Within DD-PBE0 on HSE06 geometries, an Y-on-Hf substitution paired with an O vacancy in HfO₂ (hafnium oxide) in Pca2₁ (S = 1/2 center of charge 0 and roughly C1 symmetry, on the O site coordinated by 3 Hf at 2.10 Å on average) (remark: the electron may be partly the host's own) is found to have a total net spin on hafnium atoms of 0.44 electrons, a total net spin on oxygen atoms of 0.36 electrons and a total net spin on yttrium atoms of 0.20 electrons.